Calculated properties

Within ωB97X-D3(BJ), the product complex of the gas-phase silylation InF3 + Si2Cl6 → In(SiCl3)F2 + SiCl3F (singlet) is found to have a silicon–fluorine distance for the bond that the reaction forms of 1.62 Å and a Si-F Mayer bond order (bond formed by the reaction) of 1.00.